Simulation summary

At the HSE level, Lu on Hf's site next to Si on Hf's site in monoclinic HfO2 in P21/c (charge 0, spin 1/2, about C1 symmetry, nucleus: Hf with 7 O at 2.05 to 2.23 Å, 2.16 Å from the atom with the most spin) (remark: a lower, rearranged state exists; the isotropic part lacks core polarization) shows a principal component of A(¹⁷⁷Hf) with the smallest absolute value of -8.74 MHz, an intermediate-magnitude principal value of the ¹⁷⁷Hf hyperfine tensor of -8.93 MHz and a ¹⁷⁷Hf HFC principal value Aii (greatest in magnitude) of -10.2 MHz.